InSZr₂ [R3m, #160]
functional: r²SCAN
states at the Fermi level per eV per atom of its element (Zr 4d): 0.93
states at the Fermi level per eV per atom of its element (In 5s): 0.007
states at the Fermi level per eV per atom of its element (In 5p): 0.16
states at the Fermi level per eV per atom of its element (S 3p): 0.053

V3AuN [Cmmm]
functional: r²SCAN
electrons per atom (filled shells, V 3d): 3.8
band centre from the Fermi level (filled shells, V 3d): -2.11 eV
electrons per atom (filled shells, Au 5d): 9.5
band centre from the Fermi level (filled shells, Au 5d): -5.38 eV
electrons per atom (filled shells, N 2p): 4.2
band centre from the Fermi level (filled shells, N 2p): -6.19 eV